Simulation summary

## a shorted capacitor of tetragonal (P4mm) PbZr0.5Ti0.5O3 (001) between O-ended IrO2(101) electrodes, 11 cation planes thick, ending in (Zr,Ti)O2, ordered alloy, rutile IrO2 strained to fit the film, abrupt single-domain model, at the interface that the polarization points toward
r2SCAN+rVV10 results
remark: not checked against measurements; the electrode is strained by up to 5.9%; an electrode reconstructed; the film reconstructed here
area-normalised count of contacts from film oxygen to electrode iridium: 6.3 per nm²
closest O(film)···Ir(electrode) contact: 2.09 Å
mean contact distance between the film's oxygen and the electrode's iridium atoms: 2.14 Å
area-normalised count of contacts from film lead to electrode oxygen: 1.0 per nm²
closest Pb(film)···O(electrode) contact: 2.37 Å
mean contact distance between the film's lead and the electrode's oxygen atoms: 2.37 Å

## a shorted capacitor of tetragonal (P4mm) PbZr0.5Ti0.5O3 (001) between Ir(001) electrodes, 17 cation planes thick, ending in (Zr,Ti)O2, ordered alloy, fcc Ir strained to fit the film, abrupt single-domain model, at the interface that the polarization points toward
r2SCAN+rVV10 results
remark: not checked against measurements
area-normalised count of contacts from film oxygen to electrode iridium: 12.6 per nm²
closest O(film)···Ir(electrode) contact: 2.23 Å
mean contact distance between the film's oxygen and the electrode's iridium atoms: 2.23 Å
area-normalised count of contacts from film titanium to electrode iridium: 12.6 per nm²
closest Ti(film)···Ir(electrode) contact: 2.72 Å
mean contact distance between the film's titanium and the electrode's iridium atoms: 2.72 Å